First-principles data

Sn2TeSe (Ama2) by r2SCAN+rVV10 -> cell volume per atom 30.2 Å^3/atom
Lu3Ir (Pnma) by r2SCAN+rVV10 -> mass density 12.34 g/cm^3, decomposition energy (negative if stable) -7 meV/atom, atomisation energy per atom 5.99 eV per atom, DOS at EF 0.65 per eV per atom
LiBa2NpO6 (Fm-3m) by r2SCAN meta-GGA -> mass density 6.96 g/cm^3, decomposition energy (negative if stable) -18 meV/atom, atomisation energy per atom 5.65 eV per atom
BaMg2Bi2 (P-3m1), temperature: 300, bands: hse06, carriers: electrons, doping: 19 by AMSET (r2SCAN's bands fitted to HSE06's, with spin-orbit coupling) -> μn at 300 K from AMSET 1123 cm² V⁻¹ s⁻¹, AMSET electron mobility along the second-best axis at 300 K 1138 cm² V⁻¹ s⁻¹, ratio of POP to total scattering rate for electrons in the pristine crystal at T = 300 K 99 %, 1/τ_POP (electrons, pure crystal, 300 K) 18.3 per ps, electron drift mobility μ computed using AMSET at a carrier density of 10¹⁹ cm⁻³ and 300 K 873 cm² V⁻¹ s⁻¹, σ (AMSET, ne = 10¹⁹ cm⁻³, T = 300 K) 1399 S/cm
K2SrO2 (Ibam) by a calculation of effective masses (r2SCAN on HSE06's structure, without spin-orbit coupling) -> average hole effective mass 3.83 m_e, electron density-of-states effective mass 0.47 m_e, electron effective mass in the lightest direction 0.39 m_e, electron effective mass in the heaviest direction 0.54 m_e, splitting between the lowest and next conduction bands at the conduction band minimum 3.08 eV, hole density-of-states effective mass 4.34 m_e
Ga2Al7 (Cmmm) by r2SCAN meta-GGA -> mass density 3.73 g/cm^3, decomposition energy (negative if stable) 29 meV/atom, atomisation energy per atom 3.40 eV per atom, DOS at EF 0.35 per eV per atom
Ta2NbMoAs4 (Pmm2) by r2SCAN with spin-orbit coupling -> average spin splitting at the Fermi level (r2SCAN) 70 meV
V2Te4O13 (P2_1/c) by r2SCAN+D4 -> E_f -1.61 eV per atom
BaGaSnH (P-3m1) by a fit to the RPA's screening (on r2SCAN's bands) -> range-separation parameter μ 1.16 Å⁻¹
KAsH2 (C2), element: K by PBEsol, harmonic -> minimum PBEsol ω_opt at Γ (< 0 if imaginary) 76 1/cm, PBEsol wavenumber of the highest mode at q = 0 with no LO-TO correction 1983 1/cm, minimum phonon wavenumber over wave vectors that double the unit cell (DFT-PBEsol, negative when imaginary) 37 1/cm, PBEsol frequency of the most unstable phonon mode (negative, or 0 if no mode is unstable) 0 1/cm, maximum phonon frequency (PBEsol) 2035 1/cm, ⟨ωph⟩ from PBEsol 531 1/cm
Ac2MgGeO6 (Fm-3m) by r2SCAN meta-GGA -> mh* along the heaviest direction 1.89 m_e, VB1–VB2 splitting at the VBM 0.83 eV, minimum interband spacing to the next-higher band over near-edge electron states 0.00 eV, smallest energy separation to the next band among states near the valence band maximum 0.00 eV
CdSnP2 (Pna21) by r2SCAN meta-GGA -> mass density 4.77 g/cm^3, decomposition energy (negative if stable) -21 meV/atom, atomisation energy per atom 2.95 eV per atom [expt.: CdSnP2 (chalcopyrite, I-42d): density = 4.85 g/cm³ (298 K, X-ray)]
BeSiF6 (Imm2) by r2SCAN meta-GGA -> mass density 2.77 g/cm^3
AgCuThTe3 (Cmcm) by r2SCAN+rVV10 -> lowest zone-center optical phonon frequency -45 1/cm, frequency of the highest phonon mode 166 1/cm
KSrTa2O6 (P4/mmm) by r2SCAN+rVV10 -> E_f -3.13 eV per atom
Li5Zn4Si4 (R3m) by r2SCAN+rVV10 -> net transport spin polarization along the majority-spin direction 0.0 %, √⟨v_F²⟩ 7.58 10⁵ m/s, lowest Drude plasma frequency in any crystal direction 0.88 eV, ρλ 34.1 10⁻¹⁶ Ω m², best-axis ρλ product 23.4 10⁻¹⁶ Ω m², resistivity scaling figure of merit ρ0 × λ (worst axis) 367.2 10⁻¹⁶ Ω m²